| Formula | Case | Functional | Remark | ¹⁷O quadrupole coupling constant (C_Q) [MHz] |
|---|---|---|---|---|
| melt-quenched amorphous InGaZnO4 (quench rate 270 K/ps) | O atom (bonded to 3 In at 2.06 to 2.12 Å), defect-free, melt-quenched sample 6 | HSE06 on r²SCAN geometries | such values missed their lab check; a learned potential made the glass | 4.37 |